We ran PBE on CsRb3Cl2Br2 in I4/mmm and found that its highest zone-centre vibration of the computed cell is 108.4 cm⁻¹ and its energy of mixing from Cs2ClBr and Rb2ClBr in the P4/mmm structure is 2.925 meV/atom.
When ordered Mg₀.₅Zn₀.₅S₀.₂₅Te₀.₇₅ in Pmm2 is calculated with PBEsol, the highest zone-centre vibration of the computed cell is 337.8 cm⁻¹.
When ZrSi2N4 in I-42d is calculated with PBE, the highest zone-centre vibration of the computed cell is 881.5 cm⁻¹.
When zinc-blende HgSe is calculated with r2SCAN, the highest zone-centre vibration of the computed cell is 164.9 cm⁻¹.